Computed values

- FePt4Pd [#123], spins 120° spiral: DFT-LDA near-Fermi-level density of states (DOS, window half-width ≈ 0.4 eV) 1.345 states/eV per atom, maximum site-projected spin moment 2.528 μ_B, energy difference E − E(ferromagnetic start) 77.12 meV per Fe atom
- Au2Sn3Pb [P42/mcm]: GAM (remark: doubtful: the k-mesh, or the interpolation on it, may be too coarse) near-Fermi-level density of states (DOS, window half-width ≈ 0.4 eV) 0.626 states/eV per atom
- HfZr2VN4 [C2], spins ferromagnetic: HISS near-Fermi-level density of states (DOS, window half-width ≈ 0.4 eV) 0.193 states/eV per atom, DOS spin polarization near EF -7.02 %, maximum site-projected spin moment 2.250 μ_B
- WF5 [#12]: DFT-LDA near-Fermi-level density of states (DOS, window half-width ≈ 0.4 eV) 0.876 states/eV per atom